DFT results

(100) Ir2Nb2Mg surface (space group #127), thickness t = 15.3 Å
functional: r2SCAN
mean nearest-neighbor separation: 2.699 Å
geometric slab thickness excluding atomic radii: 13.87 Å
minimum nearest-neighbour distance: 2.598 Å

potassium manganese trifluoride, (100) film, roughly 9 Å in thickness, outermost F sites occupied by Br
functional: r2SCAN
calculated band gap: 2.57 eV

Cu2AgZnLi10 (space group #5)
functional: vdW-DF-C09
average volume per atom: 15.1 Å3/atom

InLaSr2Te4 (space group #10)
functional: TM
calculated occupied-unoccupied gap: 0.078 eV

(001) scheelite-type rubidium perrhenate surface, thickness t = 13.0 Å
functional: N12-SX
calculated band gap: 6.02 eV

AlIn3Sb2As2 (space group #38)
functional: LAK
electron band mass: 0.05 mₑ

Fe3PtNi4 (space group Cmmm)
functional: r2SCAN
bulk modulus: 211 GPa

Bi2LiK2Cs3 (space group #166)
functional: PBEsol
average volume per atom: 42.4 Å3/atom